Q: What does DFT-r2SCAN give for AlN [P63mc] (wurtzite structure, in compression along [0001], other stresses relaxed)?
A: The interatomic distance of the most elongated Al-N neighbor pair at 8.6% strain in compression is 1.877 angstrom, the interatomic distance of the most elongated Al-N neighbor pair at 9% strain in compression is 1.878 angstrom, the interatomic distance of the most elongated Al-N neighbor pair at 9.5% strain in compression is 1.878 angstrom and the interatomic distance of the most elongated Al-N neighbor pair at 10% strain in compression is 1.878 angstrom.